{"compound": "Ca₂YWO₆", "space_group": "P2₁/c", "method": "r2SCAN+U", "d ln M/d ln V": 0.50, "hydrostatic bulk modulus [GPa]": 149}
{"compound": "Ti8Se3", "space_group": "C2/m", "method": "DFT-r2SCAN", "d ln M/d ln V": 5.95, "hydrostatic bulk modulus [GPa]": 124}
{"compound": "Ni₅Sb(PO₄)₆", "space_group": "R3", "method": "r2SCAN+U", "d ln M/d ln V": 0.24, "hydrostatic bulk modulus [GPa]": 106}
{"compound": "VPt₇", "space_group": "I4/mmm", "method": "DFT-r2SCAN", "d ln M/d ln V": 2.30, "hydrostatic bulk modulus [GPa]": 259}